First-principles data

Within rev-vdW-DF2//r²SCAN+rVV10, the reaction Mo(NtBu)2(NMe2)2 → Mo(NtBu)(NMe2)2* + NtBu* (Mo(NtBu)2(NMe2)2 = bis(tert-butylimido)bis(dimethylamido)molybdenum) at a full inhibitor layer of ethanol (bound by EtOH → C2H5O* + ½ H2; 5.9 per nm²), less one molecule per cell, on bare (110) face of molybdenum (surface cell area 1.54 nm²) (remark: not checked against measurements; a product has no bond to the surface, and might desorb; the reference layer relaxed to a lower form) is found to have a reaction energy (from the separated reactants to the adsorbed products) of 2.75 eV. decomposition of adsorbed CH2C(C)O to adsorbed CH2 and adsorbed CCO on the Ru(10-11) surface was studied in rev-vdW-DF2 (remark: not checked against measurements), where its reaction energy (each species adsorbed separately) equals -0.26 eV.